DFT results

1. gas-phase reaction [GaH2(NEtMe)]2 → 2 GaH2(NEtMe): a collision-limit estimate on ωB97M(2)//PBE0-D3(BJ) (remark: not checked against measurements) upper bound on log10(k∞/s⁻¹) at 200 °C -0.5, upper bound on log10(k∞/s⁻¹) at 300 °C 3.2, upper bound on log10(k∞/s⁻¹) at 400 °C 5.8
2. gas-phase reaction SiMe3(SMe) → SiMe3 + SMe: a collision-limit estimate on r2SCAN-D4//PBE0-D3(BJ) (remark: not checked against measurements) upper bound on log10(k∞/s⁻¹) at 200 °C -20.6, upper bound on log10(k∞/s⁻¹) at 300 °C -13.7, upper bound on log10(k∞/s⁻¹) at 400 °C -9.0
3. gas-phase reaction S(OH)2 → S(OH) + OH: a collision-limit estimate on r2SCAN-D4//PBE0-D3(BJ) (remark: not checked against measurements) upper bound on log10(k∞/s⁻¹) at 200 °C -14.9, upper bound on log10(k∞/s⁻¹) at 300 °C -9.2, upper bound on log10(k∞/s⁻¹) at 400 °C -5.2
4. gas-phase reaction Cu(acac)(NMe3) → Cu(acac) + NMe3, acac: acetylacetonato: a collision-limit estimate on ωB97M-V//PBE0-D3(BJ) (remark: not checked against measurements) upper bound on log10(k∞/s⁻¹) at 200 °C 5.0, upper bound on log10(k∞/s⁻¹) at 300 °C 7.3, upper bound on log10(k∞/s⁻¹) at 400 °C 9.0
5. gas-phase reaction GaMe2(dmp) → GaMe2 + dmp, dmp: 3-dimethylaminopropyl: a collision-limit estimate on CCSD(T)//PBE0-D3(BJ) (remark: not checked against measurements) upper bound on log10(k∞/s⁻¹) at 200 °C -21.6, upper bound on log10(k∞/s⁻¹) at 300 °C -14.2, upper bound on log10(k∞/s⁻¹) at 400 °C -9.0
6. gas-phase reaction Zn(OSiMe3)2 → Zn(OSiMe3) + OSiMe3: a collision-limit estimate on ωB97M(2)//PBE0-D3(BJ) (remark: not checked against measurements) upper bound on log10(k∞/s⁻¹) at 200 °C -28.9, upper bound on log10(k∞/s⁻¹) at 300 °C -20.4, upper bound on log10(k∞/s⁻¹) at 400 °C -14.5
7. gas-phase reaction GeCl3(OCH2CF3) → GeCl3 + OCH2CF3: a collision-limit estimate on PBE0-D3(BJ) (remark: not checked against measurements) upper bound on log10(k∞/s⁻¹) at 200 °C -16.6, upper bound on log10(k∞/s⁻¹) at 300 °C -10.2, upper bound on log10(k∞/s⁻¹) at 400 °C -5.6
8. gas-phase reaction GeHEt3 → GeEt3 + H: a collision-limit estimate on PBE0-D3(BJ) (remark: not checked against measurements) upper bound on log10(k∞/s⁻¹) at 200 °C -21.0, upper bound on log10(k∞/s⁻¹) at 300 °C -14.4, upper bound on log10(k∞/s⁻¹) at 400 °C -9.7
9. gas-phase reaction P(iPr)3 → P(iPr)2 + iPr: a collision-limit estimate on ωB97M-V//PBE0-D3(BJ) (remark: not checked against measurements) upper bound on log10(k∞/s⁻¹) at 200 °C -10.0, upper bound on log10(k∞/s⁻¹) at 300 °C -4.6, upper bound on log10(k∞/s⁻¹) at 400 °C -0.9
10. the gas-phase reaction SnCl(NH2)3 → SnCl(NH2)2 + NH2: a collision-limit estimate on CCSD(T)//PBE0-D3(BJ) (remark: not checked against measurements) upper bound on log10(k∞/s⁻¹) at 200 °C -14.9, upper bound on log10(k∞/s⁻¹) at 300 °C -9.1, upper bound on log10(k∞/s⁻¹) at 400 °C -4.9
11. gas-phase reaction LiMe → Li + Me: a collision-limit estimate on ωB97M-V//PBE0-D3(BJ) (remark: not checked against measurements) upper bound on log10(k∞/s⁻¹) at 200 °C -7.4, upper bound on log10(k∞/s⁻¹) at 300 °C -3.4, upper bound on log10(k∞/s⁻¹) at 400 °C -0.5
12. gas-phase reaction AlMe2Cl(SMe2) → AlMe2Cl + Me2S: a collision-limit estimate on CCSD(T)//PBE0-D3(BJ) (remark: not checked against measurements) upper bound on log10(k∞/s⁻¹) at 200 °C 9.0, upper bound on log10(k∞/s⁻¹) at 300 °C 10.6, upper bound on log10(k∞/s⁻¹) at 400 °C 11.7
13. the gas-phase reaction ZnCl → Zn + Cl: a collision-limit estimate on r2SCAN-D4//PBE0-D3(BJ) (remark: not checked against measurements) upper bound on log10(k∞/s⁻¹) at 200 °C -11.6, upper bound on log10(k∞/s⁻¹) at 300 °C -7.1, upper bound on log10(k∞/s⁻¹) at 400 °C -3.9
14. gas-phase reaction MoOBr3 → MoOBr2 + Br: a collision-limit estimate on CCSD(T)//PBE0-D3(BJ) (remark: not checked against measurements) upper bound on log10(k∞/s⁻¹) at 200 °C -12.3, upper bound on log10(k∞/s⁻¹) at 300 °C -7.3, upper bound on log10(k∞/s⁻¹) at 400 °C -3.7
15. gas-phase reaction Se(SiMe3)2 → Se(SiMe3) + SiMe3: a collision-limit estimate on CCSD(T)//PBE0-D3(BJ) (remark: not checked against measurements) upper bound on log10(k∞/s⁻¹) at 200 °C -18.9, upper bound on log10(k∞/s⁻¹) at 300 °C -12.2, upper bound on log10(k∞/s⁻¹) at 400 °C -7.5
16. gas-phase reaction ZrF4(PH3) → ZrF4 + PH3: a collision-limit estimate on ωB97M(2)//PBE0-D3(BJ) (remark: not checked against measurements) upper bound on log10(k∞/s⁻¹) at 200 °C 12.2, upper bound on log10(k∞/s⁻¹) at 300 °C 12.9
17. gas-phase reaction Zr(NEt2)(OMe)3 → Zr(NEt2)(OMe)2 + OMe: a collision-limit estimate on PBE0-D3(BJ) (remark: not checked against measurements) upper bound on log10(k∞/s⁻¹) at 200 °C -30.1, upper bound on log10(k∞/s⁻¹) at 300 °C -21.4, upper bound on log10(k∞/s⁻¹) at 400 °C -15.3
18. gas-phase reaction AsMe3 → AsMe2 + Me: a collision-limit estimate on ωB97M-V//PBE0-D3(BJ) (remark: not checked against measurements) upper bound on log10(k∞/s⁻¹) at 200 °C -11.1, upper bound on log10(k∞/s⁻¹) at 300 °C -5.9, upper bound on log10(k∞/s⁻¹) at 400 °C -2.3
19. gas-phase reaction Si(SH)4 → Si(SH)3 + SH: a collision-limit estimate on r2SCAN-D4//PBE0-D3(BJ) (remark: not checked against measurements) upper bound on log10(k∞/s⁻¹) at 200 °C -19.5, upper bound on log10(k∞/s⁻¹) at 300 °C -12.9, upper bound on log10(k∞/s⁻¹) at 400 °C -8.3
20. the gas-phase reaction Ir(C5Me5)(CO)2 → Ir(CO)2 + C5Me5: a collision-limit estimate on PBE0-D3(BJ) (remark: not checked against measurements; spin-orbit coupling is treated only roughly) upper bound on log10(k∞/s⁻¹) at 200 °C -22.2, upper bound on log10(k∞/s⁻¹) at 300 °C -14.8, upper bound on log10(k∞/s⁻¹) at 400 °C -9.7
21. gas-phase reaction GaH2(OMe) → GaH2 + OMe: a collision-limit estimate on ωB97M-V//PBE0-D3(BJ) (remark: not checked against measurements) upper bound on log10(k∞/s⁻¹) at 200 °C -24.5, upper bound on log10(k∞/s⁻¹) at 300 °C -17.1, upper bound on log10(k∞/s⁻¹) at 400 °C -11.9
22. gas-phase reaction BCl2(OMe) → BCl(OMe) + Cl: a collision-limit estimate on PBE0-D3(BJ) (remark: not checked against measurements) upper bound on log10(k∞/s⁻¹) at 200 °C -37.4, upper bound on log10(k∞/s⁻¹) at 300 °C -27.9, upper bound on log10(k∞/s⁻¹) at 400 °C -21.2
23. the gas-phase reaction Ge(OSiMe3)4 → Ge(OSiMe3)3 + OSiMe3: a collision-limit estimate on ωB97M-V//PBE0-D3(BJ) (remark: not checked against measurements) upper bound on log10(k∞/s⁻¹) at 200 °C -30.9, upper bound on log10(k∞/s⁻¹) at 300 °C -21.9, upper bound on log10(k∞/s⁻¹) at 400 °C -15.5
24. the gas-phase reaction Si(nBu)F3 → SiF3 + nBu: a collision-limit estimate on ωB97M(2)//PBE0-D3(BJ) (remark: not checked against measurements) upper bound on log10(k∞/s⁻¹) at 200 °C -25.8, upper bound on log10(k∞/s⁻¹) at 300 °C -17.7, upper bound on log10(k∞/s⁻¹) at 400 °C -12.1